Computed values

At the optB88-vdW//rev-vdW-DF2 level, the reaction Mo((CH3)3CN)2Cl2(g) + SiH4(g) → Mo(s) + 2 CH3C(CH2)CH3(g) + SiCl2(g) + 3 H2(g) + N2(g) (remark: this method missed its lab check, putting depositions too far uphill) shows a reaction energy from total electronic energies of 2.86 eV, a reaction Gibbs energy at 200 °C with all gaseous species at partial pressures of 1 bar of -1.09 eV, a reaction Gibbs energy at 300 °C with all gaseous species at partial pressures of 1 bar of -1.80 eV and a reaction Gibbs energy at 400 °C with all gaseous species at partial pressures of 1 bar of -2.52 eV.

According to RPBE//rev-vdW-DF2, the reaction Zr(CH3O)(MeCp)2(CH3)(g) + 2 SiHCl3(g) + H2(g) → ZrSi2(s) + MeCpH(g) + cyclo[C(CH2)CHCHCHCH](g) + 1/2 C2H4(g) + HCHO(g) + 6 HCl(g) (MeCpH: 1-methylcyclopentadiene) (remark: this method missed its lab check, putting depositions too far uphill) has a reaction energy from total electronic energies of 7.98 eV, a reaction Gibbs energy at 200 °C with all gaseous species at partial pressures of 1 bar of 3.80 eV, a reaction Gibbs energy at 300 °C with all gaseous species at partial pressures of 1 bar of 3.03 eV and a reaction Gibbs energy at 400 °C with all gaseous species at partial pressures of 1 bar of 2.26 eV.

According to rev-vdW-DF2, the reaction NbH3Cp2(g) + 4 SiH3Cl(g) → NbSi2(s) + 2 CpH(g) + 2 SiH2Cl2(g) + 9/2 H2(g) (remark: this method missed its lab check, putting depositions too far uphill) has a reaction energy from total electronic energies of -0.99 eV, a reaction Gibbs energy at 200 °C with all gaseous species at partial pressures of 1 bar of -3.03 eV, a reaction Gibbs energy at 300 °C with all gaseous species at partial pressures of 1 bar of -3.44 eV and a reaction Gibbs energy at 400 °C with all gaseous species at partial pressures of 1 bar of -3.85 eV.

At the r2SCAN+rVV10//rev-vdW-DF2 level, the reaction 5 TiI4(g) + 32 SiHCl3(g) → Ti5Si3(s) + 9 SiCl4(g) + 20 SiCl3I(g) + 16 H2(g) (remark: this method missed its lab check, putting depositions too far uphill) shows a reaction energy from total electronic energies of 5.09 eV, a reaction Gibbs energy at 200 °C with all gaseous species at partial pressures of 1 bar of 1.96 eV, a reaction Gibbs energy at 300 °C with all gaseous species at partial pressures of 1 bar of 1.43 eV and a reaction Gibbs energy at 400 °C with all gaseous species at partial pressures of 1 bar of 0.90 eV.